{"compound": "Ba₃Sb₃Sc", "space_group": "P2₁/c, monoclinic", "system": "(0 0 1) facet", "method": "r2SCAN", "remark": "on (001), with the saddle 0.55 eV below the gas", "barrier to splitting gaseous H2O in r2SCAN [eV]": 0.00}
{"compound": "NSc₄Sn₂", "space_group": "I4/mmm, tetragonal", "method": "r2SCAN", "density [g/cm³]": 5.01, "energy above competing phases [meV/atom]": 5, "cohesive energy [eV/atom]": 5.07, "states at Fermi level [per eV per atom]": 0.75}
{"compound": "HP3-S₂Si", "method": "B3LYP", "net moment [μB/atom]": 0.0}
{"compound": "Gd2S3-type O₃Sc₂", "method": "r2SCAN", "calculated band gap [eV]": 2.9, "experiment": "O3Sc2 (bixbyite, Ia-3): band gap 6.3 eV"}
{"compound": "AlGeP", "space_group": "P3m1, trigonal", "system": "(112̄0) facet", "method": "r2SCAN+rVV10", "ionization energy [eV]": 5.2}
{"compound": "Bi₂S₂Se", "space_group": "Pnma, orthorhombic", "system": "(3 0 1) facet", "method": "r2SCAN+rVV10", "surface energy [J/m2]": 0.4}
{"compound": "FOSm", "space_group": "R3̄m, rhombohedral", "method": "r2SCAN", "bulk modulus [GPa]": 141}
{"compound": "GeHf₃N", "space_group": "Cmcm, orthorhombic", "system": "(1 3 0) facet", "method": "RPBE", "adsorption energy of H by RPBE [eV]": -1.15}
{"compound": "CaHfN₂", "space_group": "R3̄m, rhombohedral", "method": "r2SCANh", "calculated least direct gap [eV]": 2.30, "calculated band gap with spin-orbit coupling [eV]": 1.42, "density [g/cm³]": 7.89, "energy above competing phases [meV/atom]": -188}
{"compound": "Mg₂P₂Se₆", "space_group": "R3̄, rhombohedral", "method": "G0W0 with spin-orbit coupling", "calculated band gap [eV]": 3.6}
{"compound": "NSc₃Sn", "space_group": "Pm3̄m, cubic", "system": "(1 0 0) facet", "method": "r2SCAN", "surface energy [J/m2]": 1.2}
{"compound": "AsBePSi", "space_group": "I2₁2₁2₁, orthorhombic", "system": "(0 1 2) facet", "method": "the study of adsorption in HSE06 (starting from r2SCAN's structures)", "adsorption energy of O by HSE06 [eV]": -0.02}